Formula  Case  Theory  Remark  Result
Al₂O₃(0001) (α phase, clean surface)  ordered monolayer of the amine C6H7N (R-NH2 → RNH2*, R = phenyl), 2-molecule cell, 3.41 molecules/nm²  rev-vdW-DF2  this kind of calculation missed its lab check; such changes were mostly too negative  change in work function after coating, taken as the vacuum-level step with band bending neglected -1.84 eV
bare (0001)-oriented ruthenium surface  ordered monolayer of the sulfonic acid C8H18O3S (R-SO3H → RSO3* + ½ H2, R = octyl), 1-molecule cell, 3.17 molecules/nm²  BEEF-vdW on rev-vdW-DF2 geometries  this kind of calculation missed its lab check; such changes were mostly too negative  work-function modification Δϕ due to the coating -2.29 eV
clean Cu₂O(111)  ordered monolayer of the amine C18H39N (R-NH2 → RNH2*, R = octadecyl), 1-molecule cell, 3.23 molecules/nm²  optB88-vdW on rev-vdW-DF2 geometries  this kind of calculation missed its lab check; such changes were mostly too negative; a non-stoichiometric surface may be more stable; includes a rearrangement of the surface  change in work function after coating, taken as the vacuum-level step with band bending neglected -2.47 eV
bare (100)-oriented copper surface  ordered monolayer of the thiol C11H24OS (R-SH → RS* + ½ H2, R = 11-hydroxyundecyl), 2-molecule cell, 5.26 molecules/nm²  r2SCAN+rVV10 on rev-vdW-DF2 geometries  this kind of calculation missed its lab check; without the metal adatoms that real thiolates bind; such changes were mostly too negative  work-function modification Δϕ due to the coating -1.31 eV